PuSn2 [I41/amd] was studied in r2SCAN meta-GGA, where its largest spin moment within a sphere equals 5.16 μB and its best other order less best altermagnet equals -31 meV per magnetic atom.

Cs2Mn3Te4 [Ibam] was studied in r²SCAN+rVV10, where its largest spin moment within a sphere equals 4.32 μB and its best other order less best altermagnet equals -108 meV per magnetic atom.